Calculated properties

At the rev-vdW-DF2//r2SCAN+rVV10 level, the etch step (*O)SiF3 + ClF3(g) → *OClF2 + SiF4(g) (ClF3 breaking the last Si-O back bond; once the site has reacted with 1 HF) on α-quartz SiO2(0001) with 9.7 F per nm² (1.44 nm² cell) (remark: r2SCAN+rVV10 missed its lab check on barriers; a higher saddle may lie on the way; a lower path may exist; the saddle covers only a later part of the step; the saddle covers only part of the step) shows a reverse barrier from the adsorbed products of 1.69 eV.
At the rev-vdW-DF2//r2SCAN+rVV10 level, the reaction O-Ti(OiPr)3* + H2O → O-Ti(OH)(OiPr)2* + iPrOH (co-reactant's ligand exchange; following O-H* + Ti(OiPr)4 → O-Ti(OiPr)3* + iPrOH; the grafted Ti is bonded to one O and one OH of the surface) on OH-terminated anatase TiO₂(001) with 4.7 terminal OH groups per nm² (in-plane supercell area 1.28 nm²) (remark: r2SCAN+rVV10 missed its lab check on barriers; a higher saddle may lie on the way; a lower path may exist; other bonds change too; the saddle covers only a later part of the step; the saddle covers only part of the step) shows a reverse barrier from the adsorbed products of 0.03 eV.
At the r2SCAN+rVV10 level, the etch step (*Ge)GeF3 + HF(g) + NH3(g) → *GeH + GeF4(g) + NH3(g) (HF breaking the last Ge-Ge back bond, with NH3 as the proton's relay; once the site has reacted with 2 HF) on H/Ge(111) at a coverage of one H on every top-layer Ge atom (A_cell = 1.25 nm²) (remark: this method missed its lab check on barriers; a higher saddle may lie on the way; a lower path may exist; may include the relief of strain in an etched pit; the saddle covers only a later part of the step; the saddle covers only part of the step) shows a reverse barrier from the adsorbed products of 0.64 eV.
At the r2SCAN level, a Si dangling bond back-bonded to three O atoms near the SiO₂/Si(110) interface (4.3 Å into the amorphous SiO2 from interface 2, total charge 0, reaction: Si-H + HF → Si-F + H2) (remark: one path at one site in one model; not checked against measurements) shows an E_a,rev of 2.59 eV.